## Y2Mn2Ni15 (R-3m, #166)
Meep, on r2SCAN results
polarization extinction ratio (PER) of the wire grid at 193 nm: 10.3 dB
transmittance of the wire-grid polariser at a wavelength of 193 nm: 26 %

## Sc3IrAl3Si2 (P-62m, #189), gap: HSE06, wavelength: 193, period: 100, width: 30, height: 150
Meep, on r2SCAN results
polarization extinction ratio (PER) of the wire grid at 193 nm: 20.7 dB
transmittance of the wire-grid polariser at a wavelength of 193 nm: 32 %

## MgGa2SiN4 (Pmn21, #31)
Meep, on r2SCAN+rVV10 with the gap of HSE06 results
polarization extinction ratio (PER) of the wire grid at 193 nm: 10.2 dB
transmittance of the wire-grid polariser at a wavelength of 193 nm: 37 %

## CuS2 (Pa-3), gap: HSE06, wavelength: 193, period: 100, width: 30, height: 120
Meep, on r2SCAN results
polarization extinction ratio (PER) of the wire grid at 193 nm: 30.6 dB
transmittance of the wire-grid polariser at a wavelength of 193 nm: 31 %